DFT results

tetragonal YRh2Ge2(105) (space group I4/mmm, tetragonal) by GGA-PBEsol -> work function 4.04 eV
orthorhombic CaCo3Si2(121) (space group Imma, orthorhombic) by r²SCAN -> work function 3.82 eV
monoclinic Zr2CoP(111) (space group P2_1/m, monoclinic) by r²SCAN -> work function 3.96 eV
1T-tantalum ditelluride(0001) (space group P-3m1, trigonal) by r2SCAN+rVV10 -> work function 4.56 eV
Zr5Sn3 (space group P63/mcm), (11-22) surface by r2SCAN+rVV10 -> work function 3.90 eV
hexagonal Zr5Pb3Sn(10-10) (space group P6_3/mcm, hexagonal) by r²SCAN -> work function 4.30 eV
cubic perovskite ScRh3B(211) by r²SCAN -> work function 4.30 eV
tetragonal ZrAl2Ge(110) (space group I4/mmm, tetragonal) by r²SCAN -> work function 4.10 eV
hexagonal Hf4GaN2(0001) (space group P6_3/mmc, hexagonal) by r²SCAN -> work function 4.64 eV
hexagonal hafnium phosphide(11-20) (space group P-6m2, hexagonal) by r2SCAN+rVV10 -> work function 4.10 eV
ZrRh2Cd (space group Fm-3m), (210) surface by r²SCAN -> work function 3.90 eV
monoclinic Sn5S6(001) (space group C2/m, monoclinic) by r2SCAN+rVV10 -> work function 4.38 eV
rhombohedral Ca2Pd3Ge(20-25) (space group R-3m, rhombohedral) by r²SCAN -> work function 2.99 eV
orthorhombic Dy2Ir2Zn(101) (space group Immm, orthorhombic) by r²SCAN -> work function 3.10 eV
orthorhombic Pt3Si(021) (space group Pnma, orthorhombic) by r²SCAN -> work function 5.30 eV
tetragonal ZrVGe(001) (space group P4/nmm, tetragonal) by r²SCAN -> work function 2.77 eV